lithium strontium tin sulfide Li₂SrSnS₄ [I4̄2m] by PBE (remark: doubtful) -> electron effective mass m* 0.72 m_e
polarite (BiPd), +1.5% strain applied along the [100] axis by WC -> density of states N(E) averaged over approximately EF ± 0.4 eV 0.474 states/eV per atom
cesium lithium cadmium fluoride CsLiCdF₄ [P4/mmm] by r2SCAN -> directionally averaged hole effective mass (harmonic mean) 1.518 m_e
TaMo [Pm-3m], +1.8% shear strain between [001] and [110] by PET-OMat-S (machine-learned potential) -> frequency of the lowest Γ-point optical mode (negative values denote imaginary frequencies) 218.8 cm^-1
lead strontium zirconium oxide PbSrZr₂O₆ [Fm3̄m] by LDA -> density 6.862 g/cm³, average distance from each atom to its closest neighbor 2.225 Å, cell length a 8.217 Å, average nearest-neighbor distance at the 6-coordinate Zr site 2.054 Å
Ga3 In1 S1 Se3 [P3m1], at 3 gigapascals by rev-vdW-DF2 -> electron effective mass m* 0.10 m_e
cadmium aluminum hafnium oxide CdAl₂HfO₆ [P3̄m1], +1.5% (0001) biaxial strain by PBE -> frequency of the lowest Γ-point optical mode (negative values denote imaginary frequencies) 74.59 cm^-1, average high-frequency dielectric constant 4.281
AlMoN2 [P-3m1], on the lattice of CrMoN2 by PBEsol (remark: without LO-TO splitting) -> highest-frequency Γ mode without LO–TO splitting 739 cm^-1